{"compound": "amorphous InGaZnO4", "system": "In atom (bonded to 5 O and 1 H; to 5 O without the defect; 2.06 Å from the defect) at an O vacancy holding two H (charge +2; as one H on metal and a hydroxyl; the missing O was bonded to 3 In; nearest metals In at 2.0 Å, In at 2.1 Å, In at 2.3 Å, Zn at 3.1 Å and In at 3.2 Å)", "method": "r2SCAN", "remark": "not checked against measurements; a learned potential made the glass; without the cell's charged background, about 0.2 eV higher per unit of positive charge; with the core hole its sign may differ", "initial-state In 1s binding energy relative to the average for indium in the defect-free film [eV]": 0.18, "initial-state ΔBE(In 1s) vs. the same atom without the defect [eV]": -0.07}